Computed values

formula; case; method; remark; result
Mo atom inserted into amorphous Sc2O3; q = +6, midgap Fermi level, mean over the most stable site in each supercell; HSE06 on r2SCAN geometries; "not checked against measurements; a learned potential made the glass"; solution energy with a gas-phase Mo atom as reference -4.86 eV
the reaction Ru(PF3)* → Ru* + PF3* on Al/Ru-terminated RuAl(110); -; RPBE//rev-vdW-DF2; -; forward barrier Ea,fwd, referenced to the adsorbed reactant 0.35 eV